{"formula": "orthorhombic Rb3Mn2Pd2F12", "sg": "Cmmm", "xc": "r²SCAN+U", "enthalpy of formation [eV per atom]": -2.5}
{"formula": "monoclinic Si2B3O4S3", "sg": "C2/m", "xc": "r²SCAN+rVV10", "enthalpy of formation [eV per atom]": -1.8}
{"formula": "hexagonal LiLaGe", "sg": "P-62m", "xc": "r2SCAN", "enthalpy of formation [eV per atom]": -0.8}
{"formula": "orthorhombic Sc3CoNi2Bi3", "sg": "Imm2", "xc": "r2SCAN", "enthalpy of formation [eV per atom]": -0.6}
{"formula": "tetragonal LaPtSi3", "sg": "I4mm", "xc": "r2SCAN", "enthalpy of formation [eV per atom]": -0.9}
{"formula": "tetragonal RbLiPr2H6", "sg": "P4/nmm", "xc": "PBE", "enthalpy of formation [eV per atom]": -0.4}
{"formula": "monoclinic Ca3V2O8 (tricalcium divanadate)", "sg": "C2/m", "xc": "r2SCAN", "enthalpy of formation [eV per atom]": -3.1, "lab value": "Ca3V2O8 (R3c): formation enthalpy = -3777.9 kJ/mol (298 K)"}
{"formula": "orthorhombic TaReSi", "sg": "Ima2", "xc": "PBE", "enthalpy of formation [eV per atom]": -0.5}
{"formula": "orthorhombic Cs2CoO3", "sg": "Cmcm", "xc": "HSE06", "enthalpy of formation [eV per atom]": -1.3}
{"formula": "tetragonal Mn3FeH", "sg": "P4/mmm", "xc": "r2SCAN", "enthalpy of formation [eV per atom]": 0.0}
{"formula": "tetragonal HgSe (mercury(II) selenide)", "sg": "I4", "xc": "r2SCAN", "enthalpy of formation [eV per atom]": -0.2, "lab value": "HgSe (F-43m): formation enthalpy = -43.3 kJ/mol, or -0.224 eV/atom"}
{"formula": "monoclinic Cs2ZnSiS4", "sg": "C2", "xc": "r²SCAN+rVV10", "enthalpy of formation [eV per atom]": -1.3}
{"formula": "tetragonal Sr2TiRuO6", "sg": "P4/mbm", "xc": "r2SCAN", "enthalpy of formation [eV per atom]": -2.8}
{"formula": "cubic MnPtAs", "sg": "F-43m", "xc": "r2SCAN", "enthalpy of formation [eV per atom]": -0.5}
{"formula": "KMoP2Se7", "sg": "C2", "xc": "r2SCAN", "enthalpy of formation [eV per atom]": -0.4}
{"formula": "monoclinic KIrF5", "sg": "C2/c", "xc": "r2SCAN", "enthalpy of formation [eV per atom]": -2.1}
{"formula": "rhombohedral Fe(OH)3 (iron trihydroxide)", "sg": "R-3", "xc": "HSE06", "enthalpy of formation [eV per atom]": -1.3, "lab value": "Fe(OH)3 (amorphous): formation enthalpy = -196.7 kcal/mol (298 K)"}
{"formula": "rhombohedral KYO2", "sg": "R-3m", "xc": "r²SCAN+rVV10", "enthalpy of formation [eV per atom]": -3.1}
{"formula": "Na5Au3O2", "sg": "P4/mmm", "xc": "r2SCAN", "enthalpy of formation [eV per atom]": -0.8}
{"formula": "cubic MgZnSn", "sg": "F-43m", "xc": "r2SCAN", "enthalpy of formation [eV per atom]": -0.1}
{"formula": "monoclinic BaSc2F8", "sg": "C2", "xc": "PBE0", "enthalpy of formation [eV per atom]": -4.2}
{"formula": "tetragonal Y3BC3", "sg": "P4/mmm", "xc": "r2SCAN", "enthalpy of formation [eV per atom]": -0.6}
{"formula": "tetragonal BaYMn2O5", "sg": "P4/mmm", "xc": "r2SCAN", "enthalpy of formation [eV per atom]": -2.8}
{"formula": "monoclinic SrBiO2Br", "sg": "C2/m", "xc": "PBE", "enthalpy of formation [eV per atom]": -1.9}
{"formula": "ScCrO3", "sg": "C2", "xc": "r2SCAN", "enthalpy of formation [eV per atom]": -3.1}
{"formula": "Ta2CCl2", "sg": "P-3m1", "xc": "r²SCAN+rVV10", "enthalpy of formation [eV per atom]": -1.1}
{"formula": "orthorhombic LiGaSi2O6", "sg": "Pma2", "xc": "r2SCAN", "enthalpy of formation [eV per atom]": -2.7}
{"formula": "tetragonal Cs2AlVF6", "sg": "I4/mmm", "xc": "r2SCAN", "enthalpy of formation [eV per atom]": -3.1}
{"formula": "tetragonal RbNaIn2Te4", "sg": "P4/mcc", "xc": "r²SCAN+rVV10", "enthalpy of formation [eV per atom]": -0.8}
{"formula": "orthorhombic Li2MgS2", "sg": "Pna2_1", "xc": "r2SCAN", "enthalpy of formation [eV per atom]": -1.5}
{"formula": "Be4OF6", "sg": "Pmn21", "xc": "r²SCAN+rVV10", "enthalpy of formation [eV per atom]": -3.4}
{"formula": "tetragonal LaOs2B2C", "sg": "I4/mmm", "case": "spin-restricted", "xc": "r2SCAN", "enthalpy of formation [eV per atom]": -0.3}